Calculated properties

Q: What does r²SCAN+rVV10 give for a shorted capacitor of tetragonal (P4mm) PbZr0.5Ti0.5O3 (001) between LaO-ended LaNiO3(001) electrodes (17 cation planes thick, ending in (Zr,Ti)O2, ordered alloy, cubic perovskite LaNiO3 strained to fit the film, abrupt single-domain model, at the interface that the polarization points toward) (remark: not checked against measurements; the electrode is strained by up to 5.1%)?
A: The areal density of contacts from the film's Ti to the electrode's O is 3.1 per nm², the shortest length of contacts from the film's Ti to the electrode's O is 1.78 Å, the mean length of contacts from the film's Ti to the electrode's O is 1.78 Å, the areal density of contacts from the film's Zr to the electrode's O is 3.1 per nm², the shortest length of contacts from the film's Zr to the electrode's O is 1.97 Å and the mean length of contacts from the film's Zr to the electrode's O is 1.97 Å.

Task: estimate the r²SCAN+rVV10 result for a shorted capacitor of tetragonal (P4mm) PbTiO₃ (001) on SrO-ended SrRuO₃(001) and under SrO-ended SrVO₃(001) (17 cation planes thick, ending in TiO2, cubic perovskite SrRuO3 and cubic perovskite SrVO3 strained to fit the film, abrupt single-domain model, polarized away from the top interface, reached by spontaneous reversal from the opposite polarity, at the interface that the polarization points away from) (remark: not checked against measurements).
Answer: areal density of contacts from the film's Ti to the electrode's O 6.6 per nm², shortest length of contacts from the film's Ti to the electrode's O 2.20 Å, mean length of contacts from the film's Ti to the electrode's O 2.20 Å, areal density of contacts from the film's O to the electrode's Sr 26.6 per nm², shortest length of contacts from the film's O to the electrode's Sr 2.59 Å and mean length of contacts from the film's O to the electrode's Sr 2.59 Å

Q: What does r²SCAN+rVV10 give for a shorted capacitor of tetragonal (P4mm) BaTiO₃ (001) on SrO-ended SrRuO₃(001) and under SrO-ended SrVO₃(001) (17 cation planes thick, ending in TiO2, cubic perovskite SrRuO3 and cubic perovskite SrVO3 strained to fit the film, abrupt single-domain model, polarized away from the top interface, at the interface that the polarization points toward) (remark: not checked against measurements)?
A: The areal density of contacts from the film's Ti to the electrode's O is 6.4 per nm², the shortest length of contacts from the film's Ti to the electrode's O is 1.82 Å, the mean length of contacts from the film's Ti to the electrode's O is 1.82 Å, the areal density of contacts from the film's O to the electrode's Sr is 25.4 per nm², the shortest length of contacts from the film's O to the electrode's Sr is 2.83 Å and the mean length of contacts from the film's O to the electrode's Sr is 2.83 Å.